Computed values

At the r²SCAN+D3(BJ) level, InGeS3 (space group P-31m) shows a cell volume per atom of 22 A^3/atom.